Calculated properties

With HSE06 ΔSCF on r2SCAN+rVV10 geometries, we obtain for a surface Al atom (bonded to 3 O, and to C of the adsorbate; 0.5 Å above the adsorbate-free surface's top heavy atom; one of 2 alike) beside reacted GaMe3 (split into CH3Ga (on O) and 2 × CH3 (on Al)) on bare α-Al2O3(0001) (coverage 0.73 per nm²) (remark: its lab check passed, but had no case like this; other products may be lower) an Al 2p3/2 binding energy shift relative to the substrate peak of -1.05 eV.